Simulation summary

| compound | space group | case | functional | remark | Si 2p core-level shift relative to the same site in the perfect crystal [eV] | Si 2p XPS chemical shift vs. the mean of all silicon sites in the defect-free crystal [eV] | Si 2p BE shift due to initial-state effects, relative to the same lattice site in the pristine bulk [eV] | final-state contribution to the Si 2p core-level shift relative to the same site in the perfect crystal [eV] |
|---|---|---|---|---|---|---|---|---|
| 4H-SiC | P63mc | interstitial Ru, 4H polytype, charge -2, atom: Si with 4 C at 1.87 to 2.00 Å and 1 Ru at 2.28 Å, 2.3 Å from the defect | r2SCAN ΔSCF | such values missed their lab check; the frozen core may make Si's shifts 10 to 20% too large | -1.11 | -1.09 | -0.88 | -0.23 |